MgZrO3 in R3c by HSE -> low-frequency dielectric constant 18